bare Rh(111) slab, N atom (bonded to H and 2 C, and to Rh of the surface) of intact adsorbed pyrrole, surface coverage 1.01 nm⁻²; RPBE ΔSCF on r²SCAN+rVV10 geometries (remark: its lab check passed, but had no case like this); binding energy of the N 1s photoemission line (zero at the Fermi level, calibrated using one measured line): 400.22 eV
AlN (wurtzite), Ca content 8.33% and Ti content 8.33% of cation sites, (0001) thin film under -3% biaxial strain, one quasirandom Al₄₀Ca₄Ti₄N₄₈ supercell; r²SCAN+rVV10 (remark: this method missed its lab check); ordinary component of the high-frequency dielectric tensor, E ⊥ c: 4.68; electronic dielectric constant along [0001]: 5.00